First-principles data

Within mBEEF, Ta2TiHfSe8 [P-1] (remark: doubtful: it includes the strain energy of another functional's geometry) is found to have an energy of mixing ΔE_mix (reference states: TiTaSe4 and HfTaSe4, both in space group C2/m) of 2.080 meV per atom.